First-principles data

At the mBJ level, ZnHgMgS₃ in P3m1 shows a mean electron mass of 0.28 m_e. According to r2SCAN, In₃PtMn₂ in P4/mmm has an energy of formation of -0.15 eV/atom.